Calculated properties

Compound & Space group & System & Theory & Eb (Fermi level at the host's own trapped hole's level, > 0 is attractive) [eV] & Eb (EF at midgap, > 0 is attractive) [eV] & Eb (EF at the CBM, > 0 is attractive) [eV] & Eb (neutral defects, > 0 is attractive) [eV] \\
\hline
beta-Ga2O3 & #12 & Ge–Mg defect pair (Ge_Ga–Mg_Ga) & hybrid DFT (HSE06) & 0.01 & 0.48 & 0.48 & 3.88 \\